DFT results

crystal	space group	case	functional	V/N [Å³ per atom]
Fe8Co7Ni	P4/mmm	+2% biaxial strain parallel to (001)	MEAM (force field)	12